DFT results

compound	space group	case	method	longitudinal modulus, as AMSET was given it [GPa]
InS	Pnnm, no. 58	temperature: 300, bands: hse06, carriers: electrons, doping: 19	strained cells' stresses (r2SCAN)	53
Ga2Te5	I4/m, no. 87	temperature: 600, bands: hse06, carriers: electrons, doping: 19	strained cells' stresses (r2SCAN+rVV10)	52
2H-BaNiO3	P6_3/mmc, no. 194	temperature: 600, bands: hse06, carriers: electrons, doping: 19	strained cells' stresses (r2SCAN+U)	138
ordered Hg0.5Zn0.5Se	Pna2_1, no. 33	temperature: 600, bands: hse06, carriers: electrons, doping: 19	strained cells' stresses (r2SCAN)	84
AgAlGeSe4	I-4, no. 82	temperature: 600, bands: hse06, carriers: holes, doping: 19	strained cells' stresses (r2SCAN)	61
NaInSb2	P2_1, no. 4	-	strained cells' stresses (r2SCAN+rVV10)	27
perovskite BaHfS3	-	temperature: 600, bands: hse06, carriers: electrons, doping: 19	strained cells' stresses (r2SCAN+rVV10)	135
Li5SrMgBi2Sb	R3m, no. 160	temperature: 600, bands: hse06, carriers: electrons, doping: 19	strained cells' stresses (r2SCAN+rVV10)	65